DFT results

Calculations on wurtzite GaN alloyed with Zn and Sn at 4.17% and 4.17% of the cation sites, respectively (zero external stress, random alloy modelled by one Ga<sub>44</sub>Zn<sub>2</sub>Sn<sub>2</sub>N<sub>48</sub> SQS) with HSE06 (remark: the same calculation in r2SCAN+rVV10 missed its lab check) yield an ε<sub>xx</sub>^∞ (x ⊥ c) of 5.18 and an ε∞ (E ∥ c) of 5.32. With r2SCAN on r2SCAN+rVV10 geometries, we obtain for an O atom (bonded to B and C; one of 3 alike) of gaseous trimethoxyborane (B(OMe)3) (isolated molecule) a net Bader charge of the oxygen atom in the ground state of -1.37 e and an O Bader charge (core-hole state, incl. hole charge) of -0.76 e. Calculations on Al<sub>Zn</sub> in sphalerite ZnTe with r2SCAN+rVV10 yield a Bader charge on Al for defect charge state q = +1 of 2.01 e and a Bader charge on Al for defect charge state q = -1 of 0.86 e. Calculations on a free-standing (101) film of 8 cation layers cut from polar orthorhombic (Pca21) Hf0.5Zr0.5O2 (polar axis c, Hf and Zr in alternate planes, with 1 × (NH2⁻ added on the positive face and H⁺ added on the negative face) per 37 Å² cell) with HSE06 on r2SCAN+rVV10 geometries (remark: not checked against measurements; sensitive to the arrangement of H; the k-mesh can miss a band edge) yield an ionisation potential at the positive polar surface of 6.85 eV, an ionisation energy at the polarisation's negative face of 6.34 eV, an electron affinity χ of the positively poled surface of 1.89 eV, an electron affinity χ of the negatively poled surface of 1.38 eV and a computed energy gap (counting any surface states) of 4.96 eV. Calculations on S bound to the Si vacancy in TiSi<sub>2</sub> (No. 70) (S adjacent to 5 Ti and 7 Si) with r2SCAN (remark: rough, from a coarse k-mesh) yield an Ω<sub>rel</sub> of -0.8 Å3. Calculations on an O atom (bonded to 2 In, 1 Ga and 1 Zn at 1.95 to 2.37 Å) in amorphous InGaZnO4 of low density (5.53 g/cm³) (defect-free, quenched sample 7) with LAK on r2SCAN geometries (remark: such values missed their lab check; a learned potential made the glass) yield a C_Q(¹⁷O) of 2.72 MHz. Calculations on an O vacancy holding one H (charge 0; as H on metal; the missing O was bonded to 2 Ga and 1 Zn; nearest metals Zn at 1.8 Å, Ga at 1.8 Å, Ga at 2.4 Å, Ga at 3.0 Å and Ga at 3.3 Å) in amorphous Ga-Zn oxide (Ga:Zn = 2:1) with LAK on r2SCAN geometries (remark: not checked against measurements; a learned potential made the glass; this form is never the stable one in HSE06) yield an overall ESR hyperfine broadening from In, Ga and H nuclei (standard deviation σ) of 70.5 mT, a standard deviation of the full EPR spectrum due to In, Ga and H hyperfine splittings excluding the largest-contributing nucleus of 2.7 mT and a spin PR (fraction of the ~170-atom supercell) of 0.041. Calculations on gaseous Si(NCO)3 (name: tris(isocyanato)silicon) with CCSD(T)//ωB97X-D3(BJ) (remark: not checked against measurements) yield an ionisation energy (vertical) of 8.66 eV, an adiabatic ionisation potential (AIP) of 7.24 eV, a vertical electron affinity EA_v of 1.92 eV, an EA_ad of 2.95 eV and an anion vertical detachment energy of 3.87 eV.